DFT results

HSE06 hybrid DFT gives a neutral magnesium vacancy in MnMgLi₂F₆ [R3] (40-atom cell) a computed largest gap near EF of 3.423 eV, a total spin magnetic moment of the cell of 18 μB and a max. atomic spin moment ms of 4.426 μB. r²SCAN+rVV10 predicts that a neutral ruthenium vacancy (site 2 of 5) in Ru₅Cr [Cm] (36-atom cell, Cr-rich) has a formation energy E_f of 2.93 eV. HSE06 hybrid DFT gives a neutral zinc vacancy (site 6 of 6) in ordered Cd₀.₁₂₅Hg₀.₁₂₅Zn₀.₇₅Te [Cm] (32-atom cell) a computed largest gap near EF of 1.525 eV and a computed energy gap between occupied and unoccupied states of 0.000 eV. r²SCAN+rVV10+SOC predicts that the (100) surface of TaNbIn [I4mm] (3.5 Å film) has a workfunction of 3.63 eV. optPBE-vdW gives a chlorine substitutional on oxygen (site 4 of 4) in RbSO₄F [P1̄] (1 in 16) (remark: doubtful: it includes the strain energy of another functional's geometry) a substitution energy of 0.31 eV. v2-sregTM predicts that the (100) surface of NiBi4 [P4/nbm] (9.7 Å film) has a density of states within about 0.2 eV of the Fermi energy of 0.560 states/eV per atom. DFT (PBEsol) predicts that Ag₂Pt₉Ni₃Ir₂ [I4/mmm] has a spin polarisation near the Fermi level of -15.45 %, a max. atomic spin moment ms of 0.672 μB and a ΔE_mix vs. P4/mmm IrNi₆Ag and P4/mmm IrPt₆Ag of -42.44 meV/atom. r2SCAN meta-GGA predicts that Cd2ZnTe3 [P1] has a unit-cell edge length a of 4.522 angstrom, a lattice parameter b of 7.871 angstrom and a cell length c of 11.99 angstrom. HSE12 gives the (311) surface of damiaoite (In₂Pt) (3.8 Å film) a workfunction of 3.73 eV. r²SCAN+rVV10 gives SnNiNb (110) [F4̄3m] (12.6 Å film) a surface energy of 1.69 J/m^2. r2SCAN meta-GGA gives Ni₂Co₆PtIr [Pm] an incompressibility of 229 GPa. DFT-LDA predicts that Cu₃Ni [P4/mmm] has a density of states within about 0.4 eV of the Fermi energy of 0.755 states/eV per atom. GAM predicts that a ruthenium substitutional on rhodium in In₂RhLa [Cmcm] (1 in 8) has a density of states within about 0.4 eV of the Fermi energy of 0.504 states/eV per atom. DFT (PBEsol) predicts that a neutral silicon vacancy (site 2 of 6) in Si₆CGe₅ [Pm] (24-atom cell, from the pure elements) has a formation energy E_f of 2.29 eV. r2SCAN meta-GGA predicts that ordered Hg₀.₄Zn₀.₆Se (100) [Imm2] (4.1 Å film) has an E_vac − E_CBM of 3.75 eV. HSEsol gives a neutral cobalt-on-aluminum antisite defect (next to 6 Al, 2 Co, 4 Ni and 2 Rh) in Al₆Ni₄CoRh [Pmm2] (24-atom cell) (remark: doubtful) a total spin magnetic moment of the cell of 7.014 μB.